DFT results

| compound | symmetry | functional | volume-specific absorption cross-section σ_abs/V of a small sphere in H₂O (400–700 nm) [μm²/μm³] | volume-specific absorption cross-section σ_abs/V of a small sphere in H₂O (700–1350 nm) [μm²/μm³] |
|---|---|---|---|---|
| CaPt2Si2 | I4/mmm | DFT-r2SCAN | 24 | 3.8 |
| hexagonal YPt2In | P63/mmc, #194 | DFT-r2SCAN | 22 | 5.8 |
| orthorhombic PdPtZn6 | Fmmm, #69 | DFT-r2SCAN | 18 | 2.5 |
| orthorhombic Sr2Zn3Ge | Fmmm, #69 | DFT-r2SCAN | 30 | 5.6 |
| cubic TaMnRuSi | F-43m, #216 | DFT-r2SCAN | 4.6 | 0.54 |
| orthorhombic TaW2 | Cmcm, #63 | DFT-r2SCAN | 12 | 4.4 |
| tetragonal La2ZrPt3Ge4 | P-4m2, #115 | DFT-r2SCAN | 16 | 5.5 |
| tetragonal Zr4Rh3Ir | I4/mmm, #139 | DFT-r2SCAN | 18 | 5.9 |
| RhIn3 | Cmcm | DFT-r2SCAN | 12 | 4.6 |
| tetragonal Pt6AlGe | I-42m, #121 | DFT-r2SCAN | 11 | 3.6 |
| hexagonal Ti4CuC2S | P-6m2, #187 | DFT-r2SCAN | 14 | 6.4 |
| orthorhombic Pd2Cu2P | Ccc2, #37 | DFT-r2SCAN | 14 | 6.9 |
| TaVB4 | P6/mmm | DFT-r2SCAN | 21 | 2.8 |
| orthorhombic BaPtAl | Pnma, #62 | DFT-r2SCAN | 29 | 6.1 |
| Ce2InGe2 | P4/mbm | DFT-r2SCAN | 13 | 4.5 |
| tetragonal Sr2FeZrO6 | P4/mmm, #123 | r2SCAN+U | 7.5 | 7.8 |